Relaxed structures from a DFT study of H on Sb's site in Al8SbAs7 (F-43m)

They can include metastable forms and reference structures, such as a clean host or a free molecule. Learned potentials proposed many of the starting structures, and made any amorphous part.

A periodic cell (Al32As28HSb3, charge +2), relaxed in r2SCAN:
64
Lattice="0 11.485 0 -11.485 0 0 0 0 11.485" pbc="T T T"
As -2.827 2.856 0.037
As -8.612 8.606 0.026
Al -10.186 1.504 1.282
Al -4.329 1.44 1.412
Al -10.063 7.127 1.411
Al -7.179 10.085 1.419
Al -7.262 4.218 1.488
Al -1.456 4.346 1.457
Al -4.284 7.226 1.507
Al -1.71 9.761 1.71
As -8.745 0.018 2.727
As -0.035 2.857 2.827
As -2.855 0.039 2.853
As -5.743 2.863 2.859
As -8.61 5.744 2.858
As -2.89 5.76 2.889
As -11.449 8.599 2.863
As -5.765 8.64 2.86
Al -7.288 1.486 4.183
Al -9.982 4.23 4.216
Al -1.412 1.44 4.325
Al -4.32 4.301 4.319
Al -7.17 7.173 4.3
Al -1.508 7.226 4.282
Al -4.257 9.986 4.255
Al -10.053 10.082 4.293
As -11.476 0.003 5.736
Sb -5.734 0.029 5.732
As -8.606 2.869 5.724
As -2.86 2.862 5.741
Sb -11.482 5.713 5.741
As -5.731 5.755 5.732
As -8.611 8.637 5.704
As -2.862 8.64 5.761
Al -10.05 1.443 7.141
Al -7.149 4.308 7.148
Al -9.964 7.231 7.195
Al -4.3 7.174 7.17
Al -7.211 9.981 7.21
Al -1.421 10.083 7.177
Al -4.185 1.486 7.285
Al -1.489 4.218 7.26
As -8.603 0.038 8.602
As -11.43 2.852 8.642
As -5.725 2.869 8.604
As -2.859 5.743 8.61
As -8.583 5.755 8.581
As -5.708 8.635 8.609
As -0.026 8.606 8.612
As -2.729 0.017 8.742
Al -9.779 9.792 9.779
Al -7.143 1.443 10.05
Al -4.217 4.228 9.981
Al -10.018 4.343 10.019
Al -7.197 7.229 9.964
Al -4.295 10.08 10.049
Al -1.415 7.129 10.06
Al -1.289 1.51 10.177
As -8.644 2.85 11.432
As -2.865 8.601 11.449
As -5.735 0.002 11.473
H -11.476 0.901 11.482
As -11.482 5.719 11.478
Sb -5.741 5.71 11.483

A periodic cell (Al32As28HSb3), relaxed in r2SCAN with forces of up to 0.15 eV/Å left:
64
Lattice="0 11.485 0 -11.485 0 0 0 0 11.485" pbc="T T T"
As -5.71 0.013 -0.001
As -2.729 2.757 0.027
H -1.249 11.232 0.266
Al -10.067 1.316 1.087
Al -4.296 1.446 1.45
Al -1.4 4.296 1.435
Al -10.065 7.234 1.403
Al -7.147 10.062 1.435
Al -1.648 10.094 1.4
Al -7.247 4.257 1.495
Al -4.261 7.202 1.518
As -11.439 2.755 2.733
As -8.659 0.02 2.762
As -8.627 5.783 2.846
As -0.037 8.737 2.759
As -2.916 0.018 2.925
As -5.731 2.897 2.871
As -2.841 5.73 2.878
As -5.742 8.61 2.886
Al -7.249 1.506 4.213
Al -9.987 4.224 4.184
Al -1.47 7.282 4.215
Al -1.397 1.428 4.29
Al -4.281 4.308 4.329
Al -7.183 7.181 4.317
Al -4.261 9.978 4.294
Al -10.064 10.095 4.261
As -11.461 0.016 5.745
As -8.599 2.9 5.726
As -2.813 2.871 5.744
Sb -11.473 5.752 5.745
As -5.717 5.76 5.735
As -8.627 8.653 5.713
Sb -5.728 0.028 5.775
As -2.841 8.619 5.768
Al -10.031 1.473 7.177
Al -7.14 4.33 7.163
Al -4.282 7.168 7.186
Al -7.244 10.002 7.239
Al -1.399 10.063 7.201
Al -4.135 1.486 7.293
Al -1.441 4.207 7.293
Al -9.985 7.312 7.272
As -8.571 0.073 8.611
As -5.664 2.902 8.596
As -8.596 5.769 8.595
As -2.816 5.754 8.627
As -5.728 8.626 8.6
As -11.471 2.773 8.725
As -11.439 8.761 8.741
As -2.729 11.47 8.739
Al -7.094 1.472 10.025
Al -4.138 4.206 10.013
Al -10.03 4.322 10.023
Al -7.248 7.284 9.988
Al -1.398 7.206 10.07
Al -4.295 10.048 10.051
Al -10.059 10.399 10.176
Al -1.119 1.132 10.368
As -8.573 2.884 11.422
Sb -5.732 5.723 11.47
As -11.461 5.751 11.482
As -2.917 8.57 11.478
As -8.658 8.731 11.478

A periodic cell (Al32As28HSb3, charge -2), relaxed in r2SCAN with forces of up to 0.12 eV/Å left:
64
Lattice="0 11.485 0 -11.485 0 0 0 0 11.485" pbc="T T T"
As -5.722 0.003 -0.001
As -2.89 2.915 0.001
As -11.464 5.764 0.003
As -8.641 8.679 0.079
Al -10.04 1.123 1.002
Al -1.078 10.101 1.026
Al -4.251 1.403 1.431
Al -1.393 4.288 1.42
Al -7.206 4.231 1.493
Al -10.017 7.172 1.488
Al -4.199 7.248 1.478
Al -7.129 10.033 1.471
As -11.409 2.706 2.67
As -2.682 11.419 2.693
As -8.637 11.474 2.806
As -5.704 2.846 2.874
As -8.579 5.709 2.903
As -2.829 5.73 2.87
As -11.478 8.619 2.855
As -5.687 8.598 2.9
Al -1.379 1.393 4.217
Al -7.261 1.475 4.217
Al -9.996 4.153 4.191
Al -4.129 10.02 4.178
Al -4.277 4.301 4.303
Al -7.156 7.176 4.342
Al -1.443 7.235 4.257
Al -10.044 10.032 4.289
As -2.816 2.844 5.692
As -5.717 5.731 5.75
As -11.465 11.482 5.741
Sb -5.739 11.455 5.702
As -8.625 2.835 5.766
Sb -11.449 5.714 5.772
As -8.606 8.63 5.766
As -2.829 8.622 5.753
Al -4.244 1.497 7.185
Al -7.195 4.326 7.17
Al -4.297 7.19 7.172
Al -1.405 10.061 7.217
Al -10.03 1.373 7.255
Al -1.457 4.185 7.265
Al -10.031 7.346 7.327
Al -7.295 10.049 7.306
As -2.884 0.016 8.597
As -5.74 2.878 8.576
As -2.847 5.738 8.589
As -8.632 5.773 8.623
As -5.752 8.622 8.608
As -0.008 2.787 8.715
As -11.462 8.81 8.817
As -8.736 11.42 8.804
Al -7.179 1.426 10.023
Al -4.264 4.275 9.97
Al -1.428 7.206 10.037
Al -7.291 7.308 10.02
Al -4.301 10.043 10.046
Al -10.038 4.302 10.074
Al -1.502 1.376 10.152
Al -10.386 10.391 10.845
H -1.212 0.165 11.231
As -8.577 2.873 11.471
Sb -5.756 5.78 11.481
As -2.845 8.63 11.462

A periodic cell (Al32As28HSb3, charge -1, atomic moments summing to 0.3 μB), relaxed in r2SCAN:
64
Lattice="0 11.485 0 -11.485 0 0 0 0 11.485" pbc="T T T"
As -5.721 0 -0.001
As -2.873 2.873 0.006
As -11.463 5.747 0
Sb -5.744 5.752 0.006
As -8.62 8.675 0.033
As -2.821 8.663 0.001
Al -10.082 1.005 1.026
Al -1.32 10.246 1.24
Al -4.302 1.434 1.444
Al -1.395 4.27 1.418
Al -10.04 7.198 1.443
Al -7.254 4.216 1.48
Al -4.19 7.241 1.487
Al -7.118 10.02 1.462
As -11.428 2.666 2.661
As -0.008 8.687 2.797
As -8.621 11.45 2.806
As -2.822 11.483 2.822
As -5.736 2.874 2.878
As -8.614 5.73 2.87
As -2.82 5.722 2.867
As -5.692 8.584 2.9
Al -7.264 1.479 4.214
Al -10.011 4.157 4.163
Al -1.447 7.261 4.224
Al -4.191 9.997 4.244
Al -1.397 1.418 4.26
Al -4.283 4.31 4.307
Al -7.167 7.159 4.324
Al -10.039 10.04 4.285
As -8.627 2.856 5.74
As -2.823 2.87 5.717
Sb -11.457 5.733 5.749
As -5.718 5.739 5.745
As -11.462 11.482 5.737
Sb -5.743 11.479 5.732
As -8.613 8.614 5.753
As -2.82 8.618 5.762
Al -10.048 1.416 7.213
Al -4.223 1.504 7.214
Al -7.184 4.322 7.16
Al -4.282 7.178 7.174
Al -1.394 10.065 7.216
Al -1.455 4.209 7.275
Al -10.009 7.318 7.324
Al -7.252 10.002 7.268
As -5.716 2.9 8.583
As -8.627 5.742 8.627
As -2.823 5.767 8.614
As -5.735 8.605 8.611
As -2.868 11.479 8.616
As -8.626 0.008 8.68
As -0.027 2.767 8.717
As -11.425 8.82 8.816
Al -7.136 1.454 10.027
Al -4.226 4.273 9.979
Al -7.263 7.268 10.004
Al -10.047 4.27 10.067
Al -1.397 7.225 10.065
Al -4.301 10.041 10.051
Al -1.474 1.3 10.192
Al -10.079 10.449 10.472
H -1.286 0.072 11.428
As -8.626 2.802 11.474

A periodic cell (Al32As28HSb3, charge +1, atomic moments summing to 0.3 μB), relaxed in r2SCAN:
64
Lattice="0 11.485 0 -11.485 0 0 0 0 11.485" pbc="T T T"
As -2.834 2.854 0.038
Sb -5.734 5.734 0.003
As -8.619 8.588 0.045
Al -10.187 1.529 1.264
Al -4.299 1.414 1.438
Al -1.374 9.984 1.372
Al -7.183 10.078 1.426
Al -7.237 4.227 1.494
Al -1.456 4.347 1.454
Al -10.062 7.13 1.456
Al -4.255 7.256 1.503
As -8.752 0.027 2.723
As -0.039 2.854 2.832
As -2.799 11.468 2.797
As -5.735 2.85 2.866
As -8.602 5.726 2.878
As -2.891 5.759 2.889
As -11.465 8.605 2.854
As -5.762 8.637 2.866
Al -7.284 1.477 4.193
Al -9.988 4.221 4.233
Al -4.221 9.995 4.219
Al -1.44 1.414 4.297
Al -4.319 4.301 4.317
Al -7.171 7.178 4.31
Al -1.505 7.255 4.252
Al -10.063 10.062 4.277
Sb -5.737 0.001 5.736
As -8.612 2.853 5.738
As -2.868 2.851 5.733
As -5.739 5.747 5.737
Sb -0.006 5.734 5.733
As -8.615 8.64 5.716
As -11.483 11.483 5.73
As -2.868 8.637 5.76
Al -10.062 1.426 7.162
Al -1.496 4.227 7.236
Al -7.158 4.3 7.157
Al -9.971 7.239 7.209
Al -4.312 7.178 7.168
Al -7.25 9.992 7.248
Al -1.428 10.078 7.181
Al -4.194 1.477 7.283
As -11.44 2.877 8.622
As -5.74 2.852 8.61
As -2.88 5.727 8.6
As -8.588 5.756 8.586
As -5.718 8.64 8.613
As -0.047 8.588 8.616
As -8.673 0.005 8.671
As -2.724 0.027 8.75
Al -4.234 4.221 9.986
Al -10.029 4.349 10.027
Al -7.211 7.239 9.969
Al -9.96 9.844 9.957
Al -7.164 1.426 10.06
Al -1.458 7.13 10.06
Al -4.279 10.062 10.06
Al -1.265 1.53 10.185
H -11.41 1.103 11.407
As -8.625 2.876 11.438
As 0 5.732 11.483
As -2.856 8.605 11.463
As -5.731 11.482 11.481

A periodic cell (Al32As28HSb3, charge +2), relaxed in r2SCAN with forces of up to 0.11 eV/Å left:
64
Lattice="0 11.485 0 -11.485 0 0 0 0 11.485" pbc="T T T"
As -5.747 0.016 0.001
As -2.79 2.793 0.001
As -0.016 5.746 0.004
As -8.681 8.675 0.029
Al -4.326 1.46 1.414
Al -1.46 4.324 1.419
Al -10.077 7.161 1.425
Al -7.168 10.076 1.421
Al -7.243 4.271 1.508
Al -4.275 7.241 1.506
Al -9.847 1.678 1.647
Al -1.701 9.819 1.687
As -2.88 0.052 2.873
As -5.744 2.883 2.866
As -0.051 2.875 2.873
As -2.886 5.745 2.865
As -8.629 5.77 2.87
As -11.467 8.628 2.871
As -5.77 8.631 2.865
As -8.648 11.461 2.864
Al -7.238 1.521 4.257
Al -9.993 4.277 4.262
Al -4.326 4.324 4.319
Al -7.187 7.189 4.32
Al -1.524 7.228 4.265
Al -4.278 9.99 4.26
Al -1.439 1.435 4.356
Al -10.086 10.076 4.351
As -8.619 2.894 5.746
As -2.883 2.882 5.746
As -5.755 5.758 5.741
As -8.634 8.634 5.74
As -2.895 8.618 5.747
Sb -5.75 0.016 5.762
As -0.015 0.015 5.766
Sb -0.027 5.744 5.77
Al -10.072 1.475 7.166
Al -7.178 4.335 7.178
Al -4.334 7.177 7.183
Al -9.999 7.256 7.243
Al -7.261 9.999 7.247
Al -1.474 10.068 7.163
Al -4.231 1.507 7.269
Al -1.508 4.223 7.278
As -8.644 0.064 8.632
As -5.748 2.889 8.616
As -8.629 5.758 8.619
As -2.883 5.751 8.622
As -5.757 8.633 8.622
As -0.06 8.645 8.633
As -2.835 0 8.66
As -0.001 2.836 8.664
Al -9.966 9.97 9.896
Al -4.212 4.213 10.001
Al -10.082 4.336 10.037
Al -7.26 7.26 9.989
Al -4.335 10.083 10.039
Al -1.321 1.326 10.097
Al -7.152 1.447 10.057
Al -1.443 7.151 10.061
H -0.271 0.291 10.906
As -8.631 2.885 11.446
Sb -5.743 5.742 11.475
As -2.876 8.637 11.45

A periodic cell (Al32As28HSb3, charge +2), relaxed in r2SCAN with forces of up to 0.10 eV/Å left:
64
Lattice="0 11.485 0 -11.485 0 0 0 0 11.485" pbc="T T T"
As -2.828 2.808 0.022
Sb -5.742 5.716 0.003
As -0.008 5.712 0.012
As -8.641 8.616 0.048
As -5.737 11.474 0.008
Al -4.33 1.438 1.429
Al -1.466 4.307 1.435
Al -10.076 7.127 1.435
Al -7.154 10.053 1.433
Al -7.248 4.236 1.512
Al -4.269 7.216 1.517
Al -9.908 1.608 1.592
Al -1.684 9.803 1.679
As -2.869 0.027 2.873
As -0.051 2.845 2.87
As -5.749 2.857 2.879
As -8.627 5.737 2.879
As -2.883 5.727 2.885
As -11.462 8.604 2.878
As -5.759 8.608 2.879
As -8.657 11.439 2.851
Al -7.248 1.491 4.258
Al -9.991 4.236 4.262
Al -4.324 4.296 4.332
Al -7.179 7.156 4.323
Al -1.517 7.208 4.281
Al -4.264 9.969 4.269
Al -1.434 1.411 4.359
Al -10.074 10.048 4.352
As -8.623 8.604 5.741
Sb -5.738 0 5.764
As -8.622 2.858 5.758
As -2.876 2.853 5.756
As -5.749 5.732 5.752
Sb -0.024 5.705 5.773
As -2.878 8.607 5.765
As -0.008 11.471 5.768
Al -10.075 1.438 7.179
Al -7.171 4.298 7.181
Al -9.987 7.215 7.236
Al -4.319 7.154 7.186
Al -7.238 9.968 7.239
Al -1.458 10.056 7.186
Al -4.212 1.476 7.289
Al -1.503 4.193 7.29
As -8.624 0.028 8.628
As -5.741 2.858 8.623
As -8.619 5.725 8.62
As -2.874 5.731 8.629
As -5.741 8.606 8.625
As -0.045 8.605 8.634
As 0 2.804 8.68
As -2.803 11.472 8.703
Al -9.851 9.837 9.84
Al -4.222 4.205 10.002
Al -10.072 4.305 10.04
Al -7.238 7.219 9.988
Al -4.322 10.057 10.046
Al -7.144 1.417 10.064
Al -1.432 7.122 10.074
Al -1.333 1.357 10.172
H -0.329 0.474 11.169
As -8.631 2.847 11.45
As -2.87 8.607 11.457

A periodic cell (Al32As28HSb3, charge +1, atomic moments summing to 0.3 μB), relaxed in r2SCAN:
64
Lattice="0 11.485 0 -11.485 0 0 0 0 11.485" pbc="T T T"
As -5.746 0.023 0
As -2.836 2.878 0.016
As -11.483 5.775 0.001
As -8.684 8.69 0.047
H -0.124 10.43 0.13
Al -1.327 9.936 1.327
Al -4.282 1.422 1.421
Al -9.966 1.587 1.442
Al -1.431 4.357 1.43
Al -7.172 10.078 1.436
Al -7.212 4.265 1.504
Al -10.038 7.166 1.461
Al -4.249 7.265 1.503
As -2.74 11.471 2.744
As -8.667 0.017 2.821
As -0.017 2.881 2.84
As -5.711 2.867 2.858
As -8.591 5.752 2.886
As -2.873 5.762 2.874
As -11.455 8.621 2.87
As -5.746 8.646 2.874
Al -7.24 1.519 4.233
Al -4.199 10.024 4.201
Al -1.42 1.423 4.287
Al -9.978 4.264 4.259
Al -4.309 4.324 4.308
Al -7.169 7.205 4.327
Al -1.502 7.264 4.25
Al -10.064 10.073 4.317
As -11.483 0.021 5.745
Sb -5.742 0.005 5.743
As -2.859 2.869 5.712
As -5.739 5.762 5.738
As -2.873 8.645 5.747
As -8.618 8.657 5.749
As -8.605 2.882 5.754
Sb -11.479 5.785 5.755
Al -10.044 1.441 7.181
Al -4.231 1.519 7.242
Al -7.172 4.343 7.173
Al -1.504 4.264 7.214
Al -4.328 7.205 7.169
Al -1.436 10.079 7.172
Al -9.999 7.313 7.274
Al -7.292 10.035 7.294
As -11.436 2.924 8.599
As -5.753 2.882 8.606
As -8.608 5.795 8.608
As -2.886 5.752 8.591
As -5.746 8.657 8.62
As -8.739 0.008 8.739
As -2.82 0.017 8.667
As -0.049 8.689 8.684
Al -7.182 1.44 10.043
Al -1.429 1.579 9.971
Al -4.256 4.262 9.979
Al -10.044 4.381 10.045
Al -1.459 7.164 10.04
Al -7.274 7.313 9.999
Al -4.316 10.076 10.066
Al -10.252 10.114 10.25
As -8.599 2.922 11.438
Sb -5.753 5.785 11.479
As -2.868 8.62 11.454

A periodic cell (Al32As28HSb3, charge +1, atomic moments summing to 0.3 μB), relaxed in r2SCAN with forces of up to 0.21 eV/Å left:
64
Lattice="0 11.485 0 -11.485 0 0 0 0 11.485" pbc="T T T"
As -2.834 2.805 0.002
As -8.679 8.657 0.003
H -0.576 10.977 0.388
Al -4.327 1.401 1.424
Al -9.989 1.484 1.387
Al -1.443 4.306 1.41
Al -10.087 7.168 1.422
Al -7.176 10.04 1.413
Al -1.457 10.053 1.378
Al -7.25 4.237 1.475
Al -4.252 7.232 1.48
As -0.028 2.807 2.795
As -5.75 2.858 2.843
As -8.631 5.739 2.838
As -2.884 5.72 2.85
As -0.023 8.638 2.81
As -8.674 11.452 2.801
As -2.866 11.469 2.824
As -5.765 8.598 2.851
Al -7.261 1.484 4.205
Al -10.001 4.224 4.202
Al -1.509 7.242 4.206
Al -4.252 9.974 4.215
Al -1.453 1.398 4.281
Al -4.323 4.295 4.293
Al -7.194 7.161 4.293
Al -10.091 10.031 4.281
As -8.62 2.865 5.71
As -2.87 2.851 5.71
As -5.753 5.734 5.715
Sb -0.013 5.74 5.718
As -8.638 8.614 5.71
As -2.885 8.6 5.726
Sb -5.748 11.475 5.723
As -0.015 11.472 5.718
Al -10.059 1.427 7.123
Al -7.181 4.309 7.144
Al -1.445 10.038 7.142
Al -4.23 1.484 7.23
Al -1.508 4.231 7.216
Al -4.327 7.159 7.153
Al -10.005 7.257 7.234
Al -7.256 9.976 7.214
As -8.623 0.037 8.591
As -11.455 2.853 8.598
As -5.742 2.866 8.581
As -8.623 5.744 8.585
As -2.876 5.735 8.593
As -5.755 8.609 8.592
As -2.835 11.444 8.645
As -0.036 8.66 8.65
Al -7.152 1.43 10.022
Al -1.428 1.466 9.98
Al -4.236 4.221 9.966
Al -10.061 4.33 10.024
Al -1.458 7.162 10.048
Al -7.269 7.251 9.968
Al -4.33 10.023 10.048
Al -10.014 10.082 9.987
As -8.621 2.866 11.414
Sb -5.751 5.737 11.465
As -0.015 5.735 11.465
As -2.874 8.613 11.461
As -5.754 11.471 11.464

A periodic cell (Al32As28HSb3, charge -1, atomic moments summing to 0.4 μB), relaxed in r2SCAN with forces of up to 0.30 eV/Å left:
64
Lattice="0 11.485 0 -11.485 0 0 0 0 11.485" pbc="T T T"
As -2.873 2.873 0.001
Sb -5.793 5.762 0.011
As -8.683 8.681 0
As -2.857 8.702 0.033
Al -10.536 1.025 0.703
H -0.459 11.123 0.959
Al -4.356 1.459 1.418
Al -7.353 4.204 1.441
Al -1.478 4.32 1.444
Al -10.099 7.201 1.417
Al -7.238 10.078 1.445
Al -4.276 7.282 1.501
Al -1.491 10.068 1.588
As -8.834 0.035 2.664
As -0.039 2.721 2.662
As -5.808 2.889 2.845
As -8.671 5.747 2.844
As -2.951 0.036 2.901
As -2.912 5.77 2.886
As -5.788 8.645 2.887
As -0.035 8.608 2.899
Al -7.372 1.471 4.129
Al -10.086 4.18 4.128
Al -1.46 1.477 4.271
Al -4.371 4.327 4.299
Al -7.231 7.185 4.299
Al -1.537 7.253 4.286
Al -4.302 10.017 4.288
Al -10.079 10.096 4.27
As -0.032 0.038 5.723
Sb -5.794 0.067 5.742
As -8.659 2.897 5.679
As -2.896 2.913 5.728
As -5.773 5.785 5.736
Sb -0.005 5.756 5.74
As -8.643 8.662 5.73
As -2.885 8.669 5.789
Al -10.079 1.48 7.143
Al -7.217 4.341 7.133
Al -1.53 4.292 7.239
Al -4.337 7.216 7.186
Al -7.264 10.03 7.241
Al -1.432 10.121 7.231
Al -4.212 1.526 7.284
Al -10.033 7.343 7.281
As -8.633 0.073 8.589
As -5.755 2.932 8.59
As 0 2.928 8.588
As -8.625 5.803 8.589
As -2.879 5.815 8.632
As -5.741 8.675 8.628
As -2.75 0.093 8.755
As -11.46 8.805 8.755
Al -7.204 1.502 10.024
Al -4.253 4.283 9.991
Al -10.053 4.353 10.023
Al -7.271 7.303 9.991
Al -1.427 7.26 10.074
Al -4.299 10.129 10.072
Al -1.147 1.511 10.257
Al -10.046 10.411 10.26
As -8.759 2.797 11.443
As -5.793 0.033 11.478
As -0.037 5.763 11.476

A periodic cell (Al32As28HSb3, charge -1, atomic moments summing to 0.4 μB), relaxed in r2SCAN:
64
Lattice="0 11.485 0 -11.485 0 0 0 0 11.485" pbc="T T T"
As -2.82 2.811 0.029
Sb -5.739 5.702 -0.001
As -8.597 8.633 0.011
H -1.161 11.275 0.294
Al -10.226 1.112 0.791
Al -4.317 1.427 1.446
Al -1.414 4.27 1.443
Al -10.046 7.183 1.408
Al -1.574 10.088 1.376
Al -7.275 4.199 1.475
Al -4.25 7.196 1.515
Al -7.153 10.028 1.455
As -8.701 0.013 2.708
As -11.443 2.675 2.666
As -0.012 8.701 2.762
As -5.752 2.867 2.876
As -8.631 5.725 2.859
As -2.839 5.726 2.889
As -5.728 8.59 2.905
As -2.907 11.477 2.9
Al -7.284 1.452 4.189
Al -10.02 4.147 4.156
Al -1.459 7.281 4.219
Al -10.043 10.086 4.248
Al -1.399 1.417 4.266
Al -4.295 4.292 4.317
Al -7.187 7.152 4.316
Al -4.24 9.969 4.298
As -8.615 2.854 5.721
As -2.826 2.856 5.728
Sb -11.451 5.749 5.723
As -5.72 5.742 5.738
As -8.625 8.633 5.716
As -11.466 11.481 5.739
Sb -5.732 0.011 5.77
As -2.819 8.621 5.788
Al -7.159 4.301 7.147
Al -10.045 1.437 7.193
Al -1.45 4.222 7.248
Al -4.281 7.166 7.181
Al -1.379 10.069 7.247
Al -4.136 1.468 7.294
Al -9.993 7.314 7.293
Al -7.252 9.993 7.251
As -8.606 0.02 8.643
As -5.684 2.881 8.584
As -2.826 5.746 8.616
As -8.592 5.754 8.588
As -5.719 8.617 8.604
As -0.002 2.811 8.677
As -2.706 0.023 8.773
As -11.41 8.774 8.796
Al -7.121 1.449 10.017
Al -4.182 4.218 9.998
Al -10.029 4.303 10.016
Al -7.223 7.243 9.987
Al -1.393 7.195 10.061
Al -4.279 10.054 10.05
Al -1.134 1.307 10.416
Al -10.013 10.381 10.377
As -8.619 2.828 11.416
As -11.47 5.725 11.48
As -2.9 8.569 11.477
As -5.726 11.474 11.483

A periodic cell (Al32As28HSb3, charge -2), relaxed in r2SCAN with forces of up to 0.23 eV/Å left:
64
Lattice="0 11.485 0 -11.485 0 0 0 0 11.485" pbc="T T T"
H -10.256 0.31 0.323
Al -1.173 10.057 1.1
Al -9.874 1.431 1.409
Al -4.264 1.419 1.383
Al -1.44 4.268 1.359
Al -10.059 7.23 1.428
Al -7.242 10.047 1.411
Al -7.222 4.289 1.476
Al -4.261 7.253 1.464
As -2.752 11.435 2.699
As -11.471 2.796 2.765
As -5.725 2.869 2.832
As -2.872 5.722 2.821
As -5.775 8.621 2.847
As -8.605 0.005 2.927
As -8.624 5.763 2.859
As -0.02 8.641 2.854
Al -1.45 1.398 4.24
Al -10.012 4.241 4.21
Al -1.505 7.25 4.206
Al -4.222 10.028 4.153
Al -7.219 1.52 4.263
Al -4.324 4.322 4.277
Al -7.215 7.214 4.321
Al -10.108 10.062 4.323
As -0.048 0.021 5.749
As -8.629 2.895 5.739
As -2.884 2.87 5.683
As -5.778 5.752 5.718
Sb -0.004 5.784 5.737
As -2.922 8.607 5.694
Sb -5.758 11.467 5.744
As -8.66 8.654 5.773
Al -10.071 1.455 7.203
Al -4.276 1.513 7.214
Al -1.521 4.269 7.197
Al -7.223 4.362 7.184
Al -4.38 7.204 7.16
Al -1.512 10.041 7.165
Al -10.088 7.363 7.325
Al -7.372 10.091 7.33
As -2.928 0.009 8.589
As -5.791 2.884 8.591
As -0.038 2.912 8.584
As -2.926 5.747 8.571
As -8.667 5.813 8.624
As -5.822 8.648 8.606
As -0.089 8.785 8.742
As -8.854 11.48 8.786
Al -1.159 1.135 9.944
Al -7.252 1.426 10.014
Al -4.22 4.185 9.978
Al -10.112 4.351 10.028
Al -1.502 7.206 10.007
Al -7.37 7.366 10.05
Al -4.363 10.064 10.033
Al -10.922 10.682 10.554
As -2.738 2.723 11.386
Sb -5.755 5.773 11.43
As -5.788 0.022 11.476
As -8.613 2.947 11.45
As -0.039 5.785 11.469
As -2.914 8.633 11.451
As -8.839 8.817 11.469

A periodic cell (Al32As28HSb3, charge -2), relaxed in r2SCAN with forces of up to 0.21 eV/Å left:
64
Lattice="0 11.485 0 -11.485 0 0 0 0 11.485" pbc="T T T"
As -2.89 2.812 0.049
As -8.61 8.607 0.008
Al -10.21 1.02 0.799
Al -1.415 10.43 1.056
Al -10.081 7.188 1.414
Al -4.359 1.426 1.469
Al -7.277 4.213 1.465
Al -1.413 4.226 1.456
Al -4.203 7.229 1.487
Al -7.16 10.002 1.457
As -11.427 2.664 2.721
As -0.056 8.77 2.676
As -8.691 11.467 2.735
As -2.875 -0.001 2.84
As -5.784 2.873 2.893
As -8.646 5.727 2.857
As -2.839 5.719 2.878
As -5.712 8.577 2.897
Al -7.306 1.443 4.201
Al -10.031 4.153 4.18
Al -1.448 7.305 4.17
Al -10.067 10.048 4.228
Al -1.417 1.409 4.269
Al -4.301 4.292 4.315
Al -7.189 7.144 4.305
Al -4.208 9.985 4.252
As -8.64 2.835 5.739
As -2.842 2.848 5.731
As -5.739 5.725 5.74
Sb -11.473 5.752 5.731
As -8.636 8.61 5.707
As -11.481 11.451 5.734
Sb -5.731 11.481 5.741
As -2.823 8.611 5.764
Al -10.077 1.407 7.209
Al -7.179 4.279 7.155
Al -4.282 7.15 7.165
Al -7.254 9.981 7.221
Al -1.389 10.043 7.249
Al -4.16 1.453 7.28
Al -1.446 4.179 7.268
Al -10.002 7.298 7.301
As -5.695 2.867 8.586
As -8.633 5.705 8.599
As -2.828 5.735 8.612
As -5.749 8.58 8.582
As -8.602 11.476 8.629
As -0.076 2.702 8.723
As -2.768 11.465 8.743
As -11.397 8.769 8.804
Al -7.136 1.429 10.018
Al -10.074 4.219 10.028
Al -4.204 4.22 9.997
Al -7.258 7.216 9.977
Al -4.311 10.009 10.034
Al -1.399 7.197 10.062
Al -9.994 10.411 10.433
Al -1.301 1.12 10.604
H -11.458 1.746 11.399
As -8.612 2.799 11.443
Sb -5.735 5.73 11.482
As -0.001 5.696 11.481
As -2.848 8.634 11.471
As -5.742 11.449 11.481

A periodic cell (Al32As28HSb3, charge -1, atomic moments summing to 0.3 μB), relaxed in r2SCAN with forces of up to 0.13 eV/Å left:
64
Lattice="0 11.485 0 -11.485 0 0 0 0 11.485" pbc="T T T"
H -10.196 0.39 0.188
Al -1.253 10.124 1.086
Al -9.849 1.45 1.384
Al -4.3 1.427 1.401
Al -1.439 4.274 1.371
Al -10.083 7.225 1.432
Al -7.237 10.061 1.42
Al -7.21 4.319 1.496
Al -4.248 7.269 1.47
As -2.78 11.457 2.715
As -11.464 2.792 2.752
As -2.875 5.726 2.823
As -5.779 8.624 2.846
As -0.043 8.687 2.805
As -8.611 0.011 2.912
As -5.733 2.883 2.852
As -8.637 5.779 2.865
Al -1.442 1.407 4.24
Al -10.014 4.239 4.21
Al -1.509 7.26 4.193
Al -4.236 10.022 4.167
Al -7.23 1.529 4.271
Al -4.317 4.326 4.292
Al -7.216 7.216 4.321
Al -10.113 10.07 4.304
As -0.048 0.017 5.742
As -2.874 2.862 5.693
As -5.778 5.756 5.72
Sb -0.021 5.767 5.736
As -2.92 8.606 5.697
As -8.643 2.894 5.751
As -8.674 8.654 5.756
Sb -5.768 11.47 5.753
Al -10.083 1.447 7.2
Al -4.264 1.512 7.221
Al -1.51 4.229 7.233
Al -7.22 4.358 7.178
Al -4.374 7.195 7.159
Al -1.497 10.032 7.155
Al -10.079 7.338 7.3
Al -7.38 10.068 7.316
As -5.784 2.886 8.588
As -2.918 5.739 8.576
As -8.677 5.795 8.617
As -5.831 8.639 8.602
As -2.92 11.461 8.596
As -0.043 2.834 8.66
As -0.073 8.762 8.723
As -8.832 0.01 8.777
Al -1.276 1.118 10.05
Al -7.238 1.446 10.027
Al -4.238 4.203 9.979
Al -10.104 4.338 10.044
Al -1.492 7.195 10.004
Al -7.385 7.357 10.026
Al -4.381 10.055 10.031
Al -10.693 10.547 10.503
As -2.778 2.74 11.421
Sb -5.757 5.805 11.435
As -2.902 8.645 11.432
As -5.793 0.02 11.475
As -8.576 2.976 11.458
As -0.041 5.779 11.47
As -8.842 8.812 11.48
